Calculated properties

Within r2SCAN meta-GGA, B1 Ga2 La1 Ru2 [No. 123] is found to have an interband ε2 (3 eV) of 13 and an interband ε2 (5 eV) of 10.
CuAuTe2Se2 [P2/c] was studied in r2SCAN meta-GGA, where its interband ε2 (3 eV) equals 9.0 and its interband ε2 (5 eV) equals 7.0.
Within r2SCAN meta-GGA, Ba1 Pd2 Si4 [No. 139] is found to have an interband ε2 (3 eV) of 7.1 and an interband ε2 (5 eV) of 7.1.
Within r2SCAN meta-GGA, SrMg11Pt [C2/m] is found to have an interband ε2 (3 eV) of 5.7 and an interband ε2 (5 eV) of 1.8.
Ga6 Mg12 Sn1 [No. 148] was studied in r2SCAN meta-GGA, where its interband ε2 (0.5 eV) equals 193, its interband ε2 (0.75 eV) equals 115, its interband ε2 (1 eV) equals 79, its interband ε2 (1.25 eV) equals 60, its interband ε2 (1.5 eV) equals 50 and its interband ε2 (2 eV) equals 24.
Au1 Nb1 Pd6 [No. 123] was studied in r2SCAN meta-GGA, where its interband ε2 (3 eV) equals 20 and its interband ε2 (5 eV) equals 6.4.
Au1 B1 Ti1 [No. 63] was studied in r2SCAN meta-GGA, where its interband ε2 (0.5 eV) equals 28, its interband ε2 (0.75 eV) equals 25, its interband ε2 (1 eV) equals 24, its interband ε2 (1.25 eV) equals 22, its interband ε2 (1.5 eV) equals 22 and its interband ε2 (2 eV) equals 21.
Within r2SCAN meta-GGA, Gd2CoSi2 [C2/m] is found to have an interband ε2 (3 eV) of 13 and an interband ε2 (5 eV) of 9.3.
Within r2SCAN meta-GGA, N1 O2 Ti6 [No. 162] is found to have an interband ε2 (0.5 eV) of 31, an interband ε2 (0.75 eV) of 35, an interband ε2 (1 eV) of 29, an interband ε2 (1.25 eV) of 24, an interband ε2 (1.5 eV) of 22 and an interband ε2 (2 eV) of 21.
C14 TaCr2 was studied in r2SCAN meta-GGA, where its interband ε2 (3 eV) equals 24 and its interband ε2 (5 eV) equals 12.
Within r2SCAN meta-GGA, Ga3 La2 Pt4 Sc1 [No. 115] is found to have an interband ε2 (0.5 eV) of 82, an interband ε2 (0.75 eV) of 50, an interband ε2 (1 eV) of 35, an interband ε2 (1.25 eV) of 27, an interband ε2 (1.5 eV) of 18 and an interband ε2 (2 eV) of 13.
Within r2SCAN meta-GGA, Cu3 Pt4 [No. 12] is found to have an interband ε2 (3 eV) of 11 and an interband ε2 (5 eV) of 5.1.
Within r2SCAN meta-GGA, Ga1 La2 Pd4 Sn3 [No. 115] is found to have an interband ε2 (3 eV) of 6.8 and an interband ε2 (5 eV) of 6.8.
Within r2SCAN meta-GGA, Y2Pt6ZnB [R-3m] is found to have an interband ε2 (0.5 eV) of 38, an interband ε2 (0.75 eV) of 29, an interband ε2 (1 eV) of 25, an interband ε2 (1.25 eV) of 25, an interband ε2 (1.5 eV) of 24 and an interband ε2 (2 eV) of 23.
Within r2SCAN meta-GGA, Mg4 Pt1 Rh3 [No. 139] is found to have an interband ε2 (3 eV) of 8.2 and an interband ε2 (5 eV) of 5.5.
BaAuIn2Sn [I4mm] was studied in r2SCAN meta-GGA, where its interband ε2 (0.5 eV) equals 40, its interband ε2 (0.75 eV) equals 16, its interband ε2 (1 eV) equals 11, its interband ε2 (1.25 eV) equals 21, its interband ε2 (1.5 eV) equals 25 and its interband ε2 (2 eV) equals 24.
Within r2SCAN meta-GGA, NiPd2Sb2 [Ibam] is found to have an interband ε2 (0.5 eV) of 50, an interband ε2 (0.75 eV) of 41, an interband ε2 (1 eV) of 39, an interband ε2 (1.25 eV) of 38, an interband ε2 (1.5 eV) of 31 and an interband ε2 (2 eV) of 23.
La2Ni4SbP3 [P-4m2] was studied in r2SCAN meta-GGA, where its interband ε2 (3 eV) equals 9.9 and its interband ε2 (5 eV) equals 8.0.
Within r2SCAN meta-GGA, Ba1 In2 Pd2 [No. 129] is found to have an interband ε2 (0.5 eV) of 68, an interband ε2 (0.75 eV) of 43, an interband ε2 (1 eV) of 36, an interband ε2 (1.25 eV) of 28, an interband ε2 (1.5 eV) of 22 and an interband ε2 (2 eV) of 11.
BaMg3Ag [P21/m] was studied in r2SCAN meta-GGA, where its interband ε2 (0.5 eV) equals 90, its interband ε2 (0.75 eV) equals 57, its interband ε2 (1 eV) equals 41, its interband ε2 (1.25 eV) equals 34, its interband ε2 (1.5 eV) equals 22 and its interband ε2 (2 eV) equals 14.
Ba1 In6 La5 [No. 10] was studied in r2SCAN meta-GGA, where its interband ε2 (0.5 eV) equals 52, its interband ε2 (0.75 eV) equals 39, its interband ε2 (1 eV) equals 33, its interband ε2 (1.25 eV) equals 30, its interband ε2 (1.5 eV) equals 30 and its interband ε2 (2 eV) equals 23.
Within r2SCAN meta-GGA, Ba2 Cu1 Ga3 Sn4 [No. 115] is found to have an interband ε2 (0.5 eV) of 45, an interband ε2 (0.75 eV) of 28, an interband ε2 (1 eV) of 18, an interband ε2 (1.25 eV) of 18, an interband ε2 (1.5 eV) of 24 and an interband ε2 (2 eV) of 24.
Within r2SCAN meta-GGA, Ca2 Cu1 Rh1 [No. 11] is found to have an interband ε2 (0.5 eV) of 54, an interband ε2 (0.75 eV) of 32, an interband ε2 (1 eV) of 26, an interband ε2 (1.25 eV) of 22, an interband ε2 (1.5 eV) of 18 and an interband ε2 (2 eV) of 13.
Within r2SCAN meta-GGA, Co2 Ti1 Zr1 [No. 63] is found to have an interband ε2 (0.5 eV) of 36, an interband ε2 (0.75 eV) of 22, an interband ε2 (1 eV) of 17, an interband ε2 (1.25 eV) of 13, an interband ε2 (1.5 eV) of 16 and an interband ε2 (2 eV) of 19.